Computed values

When Co4 Cu3 (space group I4/mmm, no. 139) (keeping the Co4Pt3 lattice) is calculated with EAM (force field), the c44 is 54.31 GPa, the ν_VRH is 0.366, the aggregate compressional wave velocity VP is 4.169 km s⁻¹, the speed of sound (shear waves, polycrystal) is 1.919 km s⁻¹ and the θD^el is 276.6 K.
When C1 In1 N1 Nb1 (space group P-6m2, no. 187) is calculated with PET-MAD-S 1.6 (machine-learned potential), the c44 is 77.07 GPa, the ν_VRH is 0.294, the aggregate compressional wave velocity VP is 6.800 km s⁻¹, the speed of sound (shear waves, polycrystal) is 3.672 km s⁻¹ and the θD^el is 533.8 K.
We ran MACE-MPA-0 (machine-learned potential) on Cd1 Cl6 Cs1 La1 (space group P312, no. 149) and found that its c44 is 3.91 GPa, its ν_VRH is 0.278, its aggregate compressional wave velocity VP is 2.324 km s⁻¹, its speed of sound (shear waves, polycrystal) is 1.288 km s⁻¹ and its θD^el is 125.6 K.
When Ba3 Co1 La6 Ni2 (space group P-31m, no. 162) is calculated with MACE-MPA-0 (machine-learned potential), the c44 is 3.76 GPa, the ν_VRH is 0.400, the aggregate compressional wave velocity VP is 2.093 km s⁻¹, the speed of sound (shear waves, polycrystal) is 0.853 km s⁻¹ and the θD^el is 86.05 K.
We ran PET-OMat-S (machine-learned potential) on ordered Hf0.5Ti1.5CN (space group R-3m, no. 166) and found that its c44 is 172.6 GPa, its ν_VRH is 0.224, its aggregate compressional wave velocity VP is 8.028 km s⁻¹, its speed of sound (shear waves, polycrystal) is 4.788 km s⁻¹ and its θD^el is 720.5 K.
When Co4 Pb1 Sc5 (space group P4/mmm, no. 123) is calculated with DFT (r2SCAN) (remark: doubtful), the c44 is 35.51 GPa, the ν_VRH is 0.281, the aggregate compressional wave velocity VP is 4.656 km s⁻¹, the speed of sound (shear waves, polycrystal) is 2.567 km s⁻¹ and the θD^el is 328.6 K.
When Bi1 Ca1 Li1 (space group P6_3/mmc, no. 194) is calculated with DFT-PBEsol, the c44 is 30.67 GPa, the ν_VRH is 0.183, the aggregate compressional wave velocity VP is 3.588 km s⁻¹, the speed of sound (shear waves, polycrystal) is 2.235 km s⁻¹ and the θD^el is 250.1 K.
When C2 Sn1 V4 Zn1 (space group P-6m2, no. 187) is calculated with PET-OMat-S (machine-learned potential), the c44 is 90.55 GPa, the ν_VRH is 0.239, the aggregate compressional wave velocity VP is 6.307 km s⁻¹, the speed of sound (shear waves, polycrystal) is 3.695 km s⁻¹ and the θD^el is 521.2 K.
We ran MACE-MPA-0+D3(BJ) (machine-learned potential) on Bi2 Ca1 O6 Zr1 (space group R3, no. 146) and found that its c44 is 36.76 GPa, its ν_VRH is 0.339, its aggregate compressional wave velocity VP is 4.493 km s⁻¹, its speed of sound (shear waves, polycrystal) is 2.217 km s⁻¹ and its θD^el is 298.9 K.
When Al1 Ti2 W1 (space group P4/mmm, no. 123) is calculated with PET-MAD-S 1.6 (machine-learned potential), the c44 is 71.97 GPa, the ν_VRH is 0.314, the aggregate compressional wave velocity VP is 5.263 km s⁻¹, the speed of sound (shear waves, polycrystal) is 2.741 km s⁻¹ and the θD^el is 361.9 K.
When Hf2NbB6 (space group P6/mmm) is calculated with PET-MAD-S 1.6 (machine-learned potential), the c44 is 223.0 GPa, the ν_VRH is 0.146, the aggregate compressional wave velocity VP is 6.938 km s⁻¹, the speed of sound (shear waves, polycrystal) is 4.468 km s⁻¹ and the θD^el is 685.6 K.
When MgPd4Au4 (space group I4/mmm) is calculated with EAM (force field), the c44 is 52.32 GPa, the ν_VRH is 0.399, the aggregate compressional wave velocity VP is 3.740 km s⁻¹, the speed of sound (shear waves, polycrystal) is 1.532 km s⁻¹ and the θD^el is 203.6 K.